A surface Ru atom (bonded to 9 Ru, and to O of the adsorbate; level with the adsorbate-free surface's top heavy atom) beside reacted WOCl4 (split into Cl3OW (on Ru) and Cl (on Ru)) on pristine Ru(0001) (adsorbate coverage of 0.99 per nm²) was studied in r²SCAN+rVV10 (remark: other products may be lower), where its Ru-Ru bond length (min) equals 2.57 angstrom, its maximum Ru–Ru bond length equals 2.81 angstrom and its surface–adsorbate Ru–O bond length equals 2.11 angstrom.